Calculated properties

compound & case & method & remark & result \\
\hline
(-111) face of bare monoclinic HfO2 & ordered monolayer of the amine C4H11N (R-NH2 → RNH2*, R = butyl), 2.29 molecules per nm², 1 per cell & r²SCAN+rVV10 on rev-vdW-DF2 geometries & this kind of calculation missed its lab check; such changes were mostly too negative & coating-induced work function change Δφ from the vacuum level shift under flat-band conditions -1.44 eV \\
(111) face of bare copper & ordered monolayer of the thiol C6H5F9S (R-SH → RS* + ½ H2, R = 1H,1H,2H,2H-perfluorohexyl), 3.64 molecules per nm², 2 per cell & optB88-vdW on rev-vdW-DF2 geometries & this kind of calculation missed its lab check; without the metal adatoms that real thiolates bind; such changes were mostly too negative; noisy by about 0.05 eV & Φ_coated − Φ_uncoated 0.33 eV \\
(001) face of bare monoclinic WO3 & ordered monolayer of the thiol C2H6S (R-SH → RS* + H*, R = ethyl, H* on a surface anion), 1.84 molecules per nm², 1 per cell & optB88-vdW on rev-vdW-DF2 geometries & this kind of calculation missed its lab check; such changes were mostly too negative; protons moved, so the layer isn't quite the equation's product & coating-induced work function change Δφ from the vacuum level shift under flat-band conditions -1.32 eV \\
(110) face of bare tungsten & ordered monolayer of the phosphonic acid C10H6F17O3P (R-PO(OH)2 → RPO3H* + ½ H2, R = 1H,1H,2H,2H-perfluorodecyl), 2.83 molecules per nm², 1 per cell & optB88-vdW on rev-vdW-DF2 geometries & this kind of calculation missed its lab check; such changes were mostly too negative; noisy by about 0.05 eV & Φ_coated − Φ_uncoated -1.77 eV \\
pristine (101) face of TiO2 in the anatase structure & ordered monolayer of the thiol C6H6S (R-SH → RS* + H*, R = phenyl, H* on a surface anion), 2.58 molecules per nm², 1 per cell & optB88-vdW on rev-vdW-DF2 geometries & this kind of calculation missed its lab check; such changes were mostly too negative; protons moved, so the layer isn't quite the equation's product & coating-induced work function change Δφ from the vacuum level shift under flat-band conditions -1.10 eV \\
(110) face of bare tantalum & ordered monolayer of the carboxylic acid C5H10O2 (R-COOH → RCOO* + ½ H2, R = butyl), 3.72 molecules per nm², 2 per cell & optB88-vdW on rev-vdW-DF2 geometries & this kind of calculation missed its lab check; such changes were mostly too negative; noisy by about 0.05 eV; a carboxylate has bent over, and binds through its carbon too & Φ_coated − Φ_uncoated -1.62 eV \\
pristine α-Al2O3(0001) & ordered monolayer of the thiol C6H5F9S (R-SH → RS* + H*, R = 1H,1H,2H,2H-perfluorohexyl, H* on a surface anion), 3.41 molecules per nm², 2 per cell & rev-vdW-DF2 & this kind of calculation missed its lab check; such changes were mostly too negative & coating-induced work function change Δφ from the vacuum level shift under flat-band conditions 1.13 eV \\
(0001) face of bare ruthenium & ordered monolayer of the phosphonic acid C8H19O3P (R-PO(OH)2 → RPO3* + H2, R = octyl), 4.54 molecules per nm², 2 per cell & optB88-vdW on rev-vdW-DF2 geometries & this kind of calculation missed its lab check; such changes were mostly too negative; noisy by about 0.05 eV & Φ_coated − Φ_uncoated -1.14 eV \\